Computed values

1. bare, unpassivated (110) RuAl, surface Ru atom (bonded to 6 Al and 4 Ru, and to C and O of the adsorbate; level with the adsorbate-free surface's top heavy atom) beside intact adsorbed acetone, surface coverage 1.00 nm⁻²: r²SCAN ΔSCF on r²SCAN+rVV10 geometries (remark: its lab check passed, but had no case like this) core-level Ru 3d5/2 binding-energy shift (relative to the substrate's own line) 0.50 eV, initial-state part of the Ru 3d5/2 shift (relative to the substrate's own line) 0.47 eV, final-state (screening) part of the Ru 3d5/2 shift (relative to the substrate's own line) 0.03 eV